First-principles data

Cr7Sn (space group No. 200) was studied in DFT-PBEsol, where its computed VBM–CBM gap equals 0.00 eV. lanthanum carbide (space group No. 15) was studied in hybrid DFT (HSE06), where its computed VBM–CBM gap equals 0.00 eV. In experiments on LaC2 (tI6 (CaC2 type), I4/mmm), the band gap is 0 eV (a metal, no gap). Within HLE17, Y4HfRh5 (space group P4/mmm) (+0.5% uniaxial strain along [001]) is found to have a computed VBM–CBM gap of 0.00 eV. Ag2AlPdSc4 (space group No. 166) was studied in HSEsol+SOC, where its computed VBM–CBM gap equals 0.00 eV. Within PBEsol0, Ca5B3O9F (space group Cm) is found to have a computed VBM–CBM gap of 6.60 eV. AgIr2Zn5 (space group No. 139) (lattice parameters set to Ir2CuZn5 values) was studied in DFT-PBEsol, where its computed VBM–CBM gap equals 0.00 eV. Within HSE12+SOC, pyrite iridium(IV) selenide is found to have a computed VBM–CBM gap of 0.00 eV. Measurements on IrSe2 (orthorhombic, Pnma) find an optical gap of 1.0 eV (polycrystal, p-type, approximate value). Within r2SCAN0, C15H10O2 (space group No. 2) (P = 1.5 GPa) is found to have a computed VBM–CBM gap of 3.08 eV. Within hybrid DFT (HSE06), CsCuF6 (space group No. 148) ((10-10) biaxial strain, ε = +1%) is found to have a computed VBM–CBM gap of 2.88 eV. Cd5Se7Zn2 (space group No. 160) was studied in hybrid DFT (HSE06), where its computed VBM–CBM gap equals 1.57 eV. SnMoSe3Te (space group Pm) was studied in M06-SX, where its computed VBM–CBM gap equals 0.00 eV. Within hybrid DFT (HSE06), Cr3Ta5 (space group No. 123) is found to have a computed VBM–CBM gap of 0.00 eV. body-centered cubic sulfur(VI) fluoride (P = 6 GPa) was studied in MGGAC, where its computed VBM–CBM gap equals 8.27 eV. In2Li2STe3 (space group No. 5) was studied in DFT-PBEsol, where its computed VBM–CBM gap equals 1.38 eV. Ge8MoV3 (space group No. 71) was studied in SOGGA11, where its computed VBM–CBM gap equals 0.00 eV. TaNbC2 (space group P-6m2) was studied in WC, where its computed VBM–CBM gap equals 0.00 eV.